DFT results

gaseous SiH2(AsH3), name: (arsine)dihydridosilicon by ωB97M-V without VV10//ωB97X-D3(BJ) → dipole moment 3.44 D
TiN(111), with a full layer of O in the places of the next N, and H on one O in three, carrying the product of O-H* + MoO2Cl2 → O-MoO2Cl* + HCl, reaction MoO2Cl* + H2 → MoHO2* + HCl, simulation cell cross-section 0.93 nm² by rev-vdW-DF2//r2SCAN+rVV10 (remark: not checked against measurements; a structure isn't fully relaxed; includes a surface proton's move) → activation barrier (from the adsorbed state) 1.42 eV